HNiOCl (No. 186), (112̄0) slab, 6.6 Å thick by hybrid DFT (HSE06) -> E_surf 0.37 J/m2
GaAl₁₅Ti₄Hf₄ (No. 1), mid pair by DFT (r2SCAN) -> D(E) averaged from about 0.4 eV below to about 0.4 eV above EF 0.367 states/eV per atom, defect–defect interaction energy (negative if attractive) 0.004 eV
Mo₃WSSe₇ (No. 156), neutral Se self-interstitial, 36-atom cell, chemical potentials of the pure elements by PET-OMat-S (machine-learned potential) (remark: doubtful: it includes the strain energy of another functional's geometry) -> defect formation enthalpy ΔHf 2.40 eV
Al₄GaInSb₆ (No. 6), neutral vacancy on the Ga sublattice, 48-atom supercell by DFT (PBEsol) -> calculated width of the largest electronic gap close to EF 0.510 eV, calculated ε(lowest unoccupied) − ε(highest occupied) 0.000 eV
SnCu₃Cs₂F₁₂ (No. 166), neutral vacancy on the Cs sublattice, 36-atom cell, chemical potentials of the pure elements by PET-OMat-S (machine-learned potential) (remark: not the ground state) -> defect formation enthalpy ΔHf 4.96 eV
HfSn₂F₈ (No. 12), 2D sheet, 1L by hybrid DFT (HSE06) (remark: doubtful: it includes the strain energy of another functional's geometry) -> enthalpy of formation -3.06 eV atom⁻¹
NiPt₂Co (No. 139), (100) slab, 7.5 Å thick by EAM (force field) -> E_surf 2.51 J/m2
Pd₃Ta (No. 11), Cu substituting for Pd (site 4 of 4), 1 out of 24 by DFT (r2SCAN) -> D(E) averaged from about 0.4 eV below to about 0.4 eV above EF 0.416 states/eV per atom